Computed values

formula	symmetry	system	method	remark	result
alpha-Ge	-	Y$_\text{Ge}$, most stable configuration of each charge state	HSE06	a charge isn't stable at this strain	thermodynamic transition level +1/-1 above the valence band edge for -2% biaxial strain on (001), in the most stable defect orientation -0.054 eV; thermodynamic transition level +1/-1 above the valence band edge for +2% biaxial strain on (001), in the most stable defect orientation -0.100 eV
zinc-blende InP	F-43m	Li on In's site, in its lowest form at each charge	HSE06	it may have changed its form	thermodynamic transition level -1/-2 above the valence band edge for -2% biaxial strain on (001), in the most stable defect orientation 0.245 eV
zinc-blende AlAs	F-43m, No. 216	V$_\text{Al}$, most stable configuration of each charge state	HSE06	the spin is unsure; it may have changed its form; not checked against measurements	thermodynamic transition level 0/-1 above the valence band edge for -2% biaxial strain on (001), in the most stable defect orientation 0.554 eV
diamond (C)	-	B$_\text{C}$–V$_\text{C}$ pair, most stable configuration of each charge state	HSE06	it may have changed its form	thermodynamic transition level +1/0 above the valence band edge for -2% biaxial strain on (001), in the most stable defect orientation 0.603 eV
BN	F-43m, No. 216	V$_\text{N}$–H$_\text{i}$ pair, most stable configuration of each charge state	HSE06	it may have changed its form; not checked against measurements	thermodynamic transition level +1/0 above the valence band edge for -2% biaxial strain on (001), in the most stable defect orientation 2.899 eV